DFT results

Compound & Symmetry & Case & lab value & Theory & Result \\
\hline
Cs$_{3}$Cu$_{8}$Se$_{6}$ & C2/m, monoclinic & - & - & GGA-PBE & formation energy -0.46 eV/atom \\
(110)-oriented AcAuTl surface & F$\bar{4}$3m, cubic & - & - & r2SCAN meta-GGA & workfunction 3.02 eV \\
YCuOS & R$\bar{3}$m, rhombohedral & - & - & r2SCAN, with faces that a learned potential relaxed and DFT didn't & E$_{f}$ (5 nm NP, from slabs relaxed by MLIP, not DFT) -2.163 eV/atom \\
(11$\bar{2}$0)-oriented TbNiZn surface & P$\bar{6}$2m, hexagonal & without spin polarization & - & r2SCAN meta-GGA & surface energy γ 1.37 J/m² \\
1T-TiSe$_{2}$ & P$\bar{3}$m1, trigonal & - & density = 5.26 g/cm³ (hexagonal) & r2SCAN+D4 & ρ 5.10 g/cm^3; E$_{hull}$ (compound itself excluded from the hull) -42 meV/atom; D(E$_{F}$) 0.16 per eV per atom \\
Si2ON2 & Cmc21 & - & - & HSE06 hybrid DFT & calculated energy band gap 6.58 eV \\
Sc$_{2}$Mo$_{3}$O$_{12}$ & Pbcn, orthorhombic & - & - & r2SCAN meta-GGA & volume per atom 18.1 Å3/atom \\
NbCoAs & Pnma, orthorhombic & - & - & r2SCAN meta-GGA & net spin moment 0.27 μB per atom \\
Ba2Pt & Pnnm & (100) surface & - & GGA-PBE & workfunction 2.14 eV \\
Li$_{2}$PbZnO$_{4}$ & Pc, monoclinic & - & - & r2SCAN+rVV10 & net spin moment 0.00 μB per atom \\
Pb$_{2}$SnClF$_{5}$ & P4mm, tetragonal & - & - & HSE06+D3 & calculated energy band gap 3.74 eV \\
SrAgSF & Cmme, orthorhombic & - & - & r2SCAN meta-GGA & net spin moment 0.00 μB per atom \\
antifluorite Ir$_{2}$P & - & - & - & GGA-PBE & net spin moment 0.00 μB per atom \\
Rb$_{2}$PtAs$_{2}$ & Cmcm, orthorhombic & - & - & DD-r2SCANH with spin-orbit coupling & calculated energy band gap 1.34 eV \\
BaRh & Cmcm, orthorhombic & - & - & GGA-PBE & volume per atom 31.1 Å3/atom \\
cubic K$_{2}$SiH$_{6}$ & Fm$\bar{3}$m, cubic & - & - & r2SCAN meta-GGA & ρ 1.60 g/cm^3; E$_{hull}$ (compound itself excluded from the hull) -84 meV/atom; energy of cohesion 2.52 eV/atom \\